First-principles data

With LDA, we obtain for Na2H2OS in Pm (+1.6% uniaxial strain along [001], other dimensions held) a ⟨d_NN⟩ of 1.547 Å, a distance from oxygen to the closest atom in its first coordination shell of 0.978 Å and a longest center-to-vertex distance in the O coordination polyhedron of 0.978 Å.

Calculations on HfSn3Se8 in No. 166 (keeping the HfSn3S8 lattice) with PBE yield a ⟨d_NN⟩ of 2.674 Å and an avg. NN distance at the Se site (3 neighbors) of 2.694 Å.

Calculations on NiGe2 in No. 64 (+2% (001) biaxial strain, out-of-plane dimension fixed) with r2SCAN yield a ⟨d_NN⟩ of 2.509 Å, a distance from germanium to the closest atom in its first coordination shell of 2.509 Å and a longest center-to-vertex distance in the Ge coordination polyhedron of 3.113 Å.

With PBEsol, we obtain for TaPtAl2 in No. 139 (keeping the TaNiAl2 lattice) a ⟨d_NN⟩ of 2.723 Å and an avg. NN distance at the Pt site (12 neighbors) of 2.733 Å.

Calculations on FeCo3 in No. 65 (+2.25% strain along [001], no Poisson relaxation) with PBEsol yield a ⟨d_NN⟩ of 2.476 Å, a distance from iron to the closest atom in its first coordination shell of 2.476 Å and a longest center-to-vertex distance in the Fe coordination polyhedron of 2.537 Å.

Calculations on Y2Sc2GaN5 in R3m (on the lattice of Y2Sc2InN5) with PBEsol yield a ⟨d_NN⟩ of 2.313 Å and an avg. NN distance at the Ga site (6 neighbors) of 2.256 Å.

Calculations on CuMg in No. 221 (under +0.75% shear between [001] and [110]) with r2SCAN yield a ⟨d_NN⟩ of 2.688 Å, a distance from magnesium to the closest atom in its first coordination shell of 2.688 Å and a longest center-to-vertex distance in the Mg coordination polyhedron of 2.707 Å.

With rev-vdW-DF2, we obtain for SnGeSe2 in No. 31 (-2.25% (010) biaxial strain, out-of-plane dimension fixed) a ⟨d_NN⟩ of 2.691 Å, a distance from tin to the closest atom in its first coordination shell of 2.794 Å and a longest center-to-vertex distance in the Sn coordination polyhedron of 2.795 Å.

Calculations on FeCO3 in No. 167 (keeping the CoCO3 lattice) with PBEsol yield a ⟨d_NN⟩ of 1.445 Å and an avg. NN distance at the Fe site (6 neighbors) of 2.069 Å.

Calculations on HfTiO4 in No. 166 (keeping the HfZrO4 lattice) with PBE yield a ⟨d_NN⟩ of 2.182 Å and an avg. NN distance at the Ti site (8 neighbors) of 2.184 Å.

Calculations on orthorhombic SiSe2 in Ibam (+1.5% biaxial strain in the (001) plane, other dimensions held) with r²SCAN+D3(BJ) yield a ⟨d_NN⟩ of 2.281 Å, a distance from silicon to the closest atom in its first coordination shell of 2.281 Å and a longest center-to-vertex distance in the Si coordination polyhedron of 2.281 Å.

With PBEsol, we obtain for LaYAl2O6 in No. 44 (under +5.4% shear between [001] and [100]) a ⟨d_NN⟩ of 1.974 Å and a longest center-to-vertex distance in the La coordination polyhedron of 2.984 Å.

Calculations on Al5P2As2Sb in Cm (on the lattice of Ga5P2As2Sb) with PBEsol yield a ⟨d_NN⟩ of 2.420 Å and an avg. NN distance at the Al site (4 neighbors) of 2.456 Å.

Calculations on RuNbO4 in No. 65 with PBEsol (remark: doubtful) yield a ⟨d_NN⟩ of 1.997 Å and an avg. NN distance at the Ru site (6 neighbors) of 1.997 Å.

Calculations on In3GaTe4 in No. 156 (-3% (0001) biaxial strain, out-of-plane dimension fixed) with r²SCAN+D3(BJ) yield a ⟨d_NN⟩ of 2.723 Å, a distance from gallium to the closest atom in its first coordination shell of 2.594 Å and a longest center-to-vertex distance in the Ga coordination polyhedron of 2.681 Å.

With PBEsol, we obtain for TaWCSi in C2/m (+2.4% biaxial strain in the (001) plane, other dimensions held) a ⟨d_NN⟩ of 2.285 Å, a distance from silicon to the closest atom in its first coordination shell of 2.500 Å and a longest center-to-vertex distance in the Si coordination polyhedron of 2.679 Å.

With PBE, we obtain for a sheet of HfNBr a ⟨d_NN⟩ of 2.339 Å, a thickness d from the bottommost to the topmost atom of 5.898 Å, a lattice constant a of 3.575 Å, a unit cell dimension b of 4.129 Å and an avg. NN distance at the Hf site (4 neighbors) of 2.135 Å.

With r2SCAN, we obtain for BaHgPb in C2/m (+4.5% biaxial strain in the (001) plane, other dimensions held) a ⟨d_NN⟩ of 3.266 Å, a distance from lead to the closest atom in its first coordination shell of 3.155 Å and a longest center-to-vertex distance in the Pb coordination polyhedron of 3.388 Å.

With PBEsol, we obtain for Ti3NbN4 in No. 166 (+4.5% (0001) biaxial strain, out-of-plane dimension fixed) a ⟨d_NN⟩ of 2.179 Å, a distance from niobium to the closest atom in its first coordination shell of 2.230 Å and a longest center-to-vertex distance in the Nb coordination polyhedron of 2.236 Å.

With rev-vdW-DF2, we obtain for ZnSnO2 in No. 6 (keeping the CdSnO2 lattice) a ⟨d_NN⟩ of 2.001 Å and an avg. NN distance at the Zn site (4 neighbors) of 2.323 Å.

With PBEsol, we obtain for In5GaNAs5 in Cm (+1.5% uniaxial strain along [001], other dimensions held) a ⟨d_NN⟩ of 2.431 Å, a distance from nitrogen to the closest atom in its first coordination shell of 1.991 Å and a longest center-to-vertex distance in the N coordination polyhedron of 1.991 Å.

With r2SCAN, we obtain for Sc3BPb in No. 221 (under +1.5% shear between [110] and [001]) a ⟨d_NN⟩ of 2.526 Å, a distance from boron to the closest atom in its first coordination shell of 2.336 Å and a longest center-to-vertex distance in the B coordination polyhedron of 2.336 Å.

With PBEsol, we obtain for Sn5SSe4 in No. 166 (+1% (0001) biaxial strain, out-of-plane dimension fixed) a ⟨d_NN⟩ of 2.965 Å, a distance from tin to the closest atom in its first coordination shell of 2.909 Å and a longest center-to-vertex distance in the Sn coordination polyhedron of 2.990 Å.

Calculations on In2GaAlO6 in R3 (+1.5% shear strain between [1-100] and [0001]) with PBE yield a ⟨d_NN⟩ of 1.973 Å, a distance from oxygen to the closest atom in its first coordination shell of 1.899 Å and a longest center-to-vertex distance in the O coordination polyhedron of 2.303 Å.